* Ag3SbTe4 in C2/m: hybrid DFT (HSE06) electronic DOS in a window of about ±0.4 eV centered on the Fermi energy 0.371 states/eV per atom
* Co3Pd2 in P63/mmc, In substituting for Pd, 25% In: TM electronic DOS in a window of about ±0.4 eV centered on the Fermi energy 0.930 states/eV per atom, spin polarisation in the vicinity of the Fermi level -62.86 %, net spin magnetic moment per cell 11.43 Bohr magnetons, maximum local spin moment 1.991 Bohr magnetons
* BiSb2GaTe6 in P1, As substituting for Te (site 2 of 6), 1 in 18: hybrid DFT (HSE06) (remark: doubtful: the cells may differ in a second way, such as a distortion that only some of them made, so their differences needn't come from the stated change) electronic DOS in a window of about ±0.4 eV centered on the Fermi energy 0.251 states/eV per atom
* In3Te4 in R-3m: r²SCAN+rVV10 electronic DOS in a window of about ±0.4 eV centered on the Fermi energy 0.205 states/eV per atom
* VCrPd6 in P4/mmm, silver-on-palladium substitution (next to 4 Cr and 8 Pd), 1 out of 24: hybrid DFT (HSE06) electronic DOS in a window of about ±0.4 eV centered on the Fermi energy 0.468 states/eV per atom, spin polarisation in the vicinity of the Fermi level 27.71 %, net spin magnetic moment per cell 19.66 Bohr magnetons, maximum local spin moment 3.627 Bohr magnetons
* Zr5C3N2 in R-3m, neutral interstitial hydrogen, 40-atom supercell: r²SCAN+SOC electronic DOS in a window of about ±0.4 eV centered on the Fermi energy 0.225 states/eV per atom
* FePt2Pd2Ni3 in P2/m: AM05 electronic DOS in a window of about ±0.4 eV centered on the Fermi energy 1.282 states/eV per atom, spin polarisation in the vicinity of the Fermi level -52.99 %, maximum local spin moment 3.048 Bohr magnetons
* Sr2RuRhSi2 in P-4m2, neutral vacant silicon site, 24-atom supercell: hybrid DFT (HSE06) electronic DOS in a window of about ±0.4 eV centered on the Fermi energy 0.374 states/eV per atom
* ScAgZn2 in F-43m, magnesium-on-silver substitution, 1 out of 8: DFT (PBEsol) electronic DOS in a window of about ±0.4 eV centered on the Fermi energy 0.390 states/eV per atom
* ZrSc3N4 in Pm-3m, neutral vacant nitrogen site (next to 4 Sc and 2 Zr), 32-atom supercell: DFT (r2SCAN) electronic DOS in a window of about ±0.4 eV centered on the Fermi energy 0.158 states/eV per atom
* Ni3Au2In2 in R-3m, gallium-on-indium substitution, Ga doping level: 12.5%: hybrid DFT (HSE06) electronic DOS in a window of about ±0.4 eV centered on the Fermi energy 0.398 states/eV per atom
* Nb3Ir in Pm-3n, rhodium-on-niobium substitution, 1 out of 24: hybrid DFT (HSE06) electronic DOS in a window of about ±0.4 eV centered on the Fermi energy 0.503 states/eV per atom
* Y3Pd2 in R-3: SG4 electronic DOS in a window of about ±0.4 eV centered on the Fermi energy 1.019 states/eV per atom
* IrNi2AgO6 in R3: DFT (PBEsol) electronic DOS in a window of about ±0.4 eV centered on the Fermi energy 0.706 states/eV per atom, spin polarisation in the vicinity of the Fermi level -9.82 %, maximum local spin moment 1.028 Bohr magnetons
* Ti8C4N3O in R-3m, neutral Ti vacancy (next to 3 C and 3 N), 32-atom cell: hybrid DFT (HSE06) electronic DOS in a window of about ±0.4 eV centered on the Fermi energy 0.221 states/eV per atom
* NiPd3Cu2Sn2 in Pmmm: r²SCAN+rVV10 electronic DOS in a window of about ±0.4 eV centered on the Fermi energy 0.464 states/eV per atom, mixing enthalpy with respect to Pmmm Pd2CuSn and Pmmm Ni2CuSn 12.80 meV per atom
* In3Al2As5 in C2/m: r²SCAN+D4 electronic DOS in a window of about ±0.4 eV centered on the Fermi energy 0.434 states/eV per atom
* CaTi2O4 in Cmcm, Se substituting for O (next to 2 Ca and 3 Ti), 1 in 24: DFT (PBEsol) electronic DOS in a window of about ±0.4 eV centered on the Fermi energy 0.427 states/eV per atom
* Nb2Pd9Zn in P4/mmm, neutral vacant niobium site, 24-atom supercell: DFT (PBEsol) electronic DOS in a window of about ±0.4 eV centered on the Fermi energy 0.683 states/eV per atom
* PdW15 in R-3m, pair in the far arrangement: DFT (r2SCAN) electronic DOS in a window of about ±0.4 eV centered on the Fermi energy 0.541 states/eV per atom
* Hf3TiIr12 in P4/mmm, neutral interstitial carbon, 32-atom supercell: r²SCAN+SOC electronic DOS in a window of about ±0.4 eV centered on the Fermi energy 0.531 states/eV per atom
* Sc2Pd4ZnIn in R-3m, tantalum-on-scandium substitution, 1 out of 8: r²SCAN+SOC electronic DOS in a window of about ±0.4 eV centered on the Fermi energy 0.517 states/eV per atom
* AgCuSnTe3 in P21/m, neutral copper on the tellurium site (next to 3 Ag, 2 Sn and 1 Te), 24-atom supercell: BEEF-vdW (remark: doubtful: the cells may differ in a second way, such as a distortion that only some of them made, so their differences needn't come from the stated change) electronic DOS in a window of about ±0.4 eV centered on the Fermi energy 0.445 states/eV per atom
* Sc4Sb2PS in P2/m, neutral scandium on the antimony site (site 1 of 2), 32-atom supercell: OFR2 electronic DOS in a window of about ±0.4 eV centered on the Fermi energy 0.548 states/eV per atom
* ScPt5Pd2 in I4/mmm, neutral platinum on the palladium site, 32-atom supercell: vdW-DF-C09 electronic DOS in a window of about ±0.4 eV centered on the Fermi energy 0.906 states/eV per atom
* Nb2W2S5Se3 in P1, P substituting for Se (site 1 of 3), 1 in 6: hybrid DFT (HSE06) electronic DOS in a window of about ±0.4 eV centered on the Fermi energy 0.382 states/eV per atom
* Ba2Ag4Sn3Bi in P-4m2, neutral bismuth on the silver site (site 2 of 3), 30-atom supercell: DFT (r2SCAN) electronic DOS in a window of about ±0.4 eV centered on the Fermi energy 0.398 states/eV per atom
* LaPdAuSn2 in P-1, neutral palladium on the gold site, 30-atom supercell: DFT (PBEsol) electronic DOS in a window of about ±0.4 eV centered on the Fermi energy 0.459 states/eV per atom
* Ca2AuAg in Fm-3m, neutral vacant gold site, 32-atom supercell: MS0 electronic DOS in a window of about ±0.4 eV centered on the Fermi energy 0.616 states/eV per atom
* ScNi4Ga in F-43m, Co substituting for Ni, 1 in 16: vdW-DF-cx electronic DOS in a window of about ±0.4 eV centered on the Fermi energy 0.797 states/eV per atom
* ScMn6Ge6 in P6/mmm, arsenic-on-germanium substitution (site 3 of 3), 1 out of 18: DFT (PBEsol) electronic DOS in a window of about ±0.4 eV centered on the Fermi energy 0.579 states/eV per atom, spin polarisation in the vicinity of the Fermi level 9.80 %, net spin magnetic moment per cell 33.06 Bohr magnetons, maximum local spin moment 1.985 Bohr magnetons
* U3Pd2PtIn3 in P-6: DFT (PBEsol) electronic DOS in a window of about ±0.4 eV centered on the Fermi energy 2.166 states/eV per atom, spin polarisation in the vicinity of the Fermi level 72.65 %, maximum local spin moment 1.984 Bohr magnetons, mixing enthalpy with respect to P-62m UPdIn and P-62m UPtIn -15.11 meV per atom